Simulation summary

Na₂CaHfTe₄ (P2/m), -2.4% biaxial strain in the (001) plane
functional: HISS+SOC
calculated E_g (direct): 0.695 eV
energy difference ΔE with respect to the unstrained lattice: 8.257 meV atom⁻¹
avg. in-plane stress (+ = tension): -1.852 GPa

GaBNP (Pmc2₁)
functional: GW (G0W0@r2SCAN)
calculated E_g (direct): 1.637 eV

Li₂GeSSe₂ (Imm2)
functional: hybrid DFT (HSE06)
calculated E_g (direct): 1.285 eV

Ba₂AuAs (Fm3̄m)
functional: M06
calculated E_g (direct): 1.703 eV